DFT results

According to PET-MAD-S 1.6 (machine-learned potential), CaMgCl4 (space group P4/mmm) has a lowest optical-branch frequency at the BZ center (negative for an imaginary mode) of -103.5 cm-1.

At the PBEsol level, SnSi3Ge4 (space group I-42m) (+3.6% shear strain between [001] and [110]) shows a lowest optical-branch frequency at the BZ center (negative for an imaginary mode) of 75.18 cm-1.

At the PET-MAD-S 1.6 (machine-learned potential) level, La2Pd2Pb (space group P4/mbm) shows a lowest optical-branch frequency at the BZ center (negative for an imaginary mode) of 45.47 cm-1.

At the LDA level, perovskite Ti3AlN (+2% uniaxial strain along [110]) shows a lowest optical-branch frequency at the BZ center (negative for an imaginary mode) of 179.8 cm-1.

According to SevenNet-l3i5 (machine-learned potential), TaSbS5 (space group I4mm) has a lowest optical-branch frequency at the BZ center (negative for an imaginary mode) of -75.61 cm-1.

According to rigid-ion Morse (force field), MgO (space group P4_2/mnm) has a lowest optical-branch frequency at the BZ center (negative for an imaginary mode) of 71.17 cm-1.

According to PBEsol, MgZn3O4 (space group P-4m2) (+3% uniaxial strain along [110]) has a lowest optical-branch frequency at the BZ center (negative for an imaginary mode) of 102.7 cm-1.

According to SevenNet-l3i5 (machine-learned potential), TiMoN2 (space group P3m1) has a lowest optical-branch frequency at the BZ center (negative for an imaginary mode) of 85.59 cm-1.

According to optB88-vdW, D022 MoAl3 has a lowest optical-branch frequency at the BZ center (negative for an imaginary mode) of 181.2 cm-1.

At the PBE level, bct C (space group I4/mmm) shows a lowest optical-branch frequency at the BZ center (negative for an imaginary mode) of 758.8 cm-1.

At the r2SCAN level, a 2D form of VSe2 (remark: doubtful) shows a lowest optical-branch frequency at the BZ center (negative for an imaginary mode) of 122.5 cm-1.

According to PBE, Cs2AgInCl6 double perovskite (space group Fm-3m) (at 2 GPa) has a lowest optical-branch frequency at the BZ center (negative for an imaginary mode) of 31.13 cm-1 and a birefringence (n_e − n_o) of 0.000.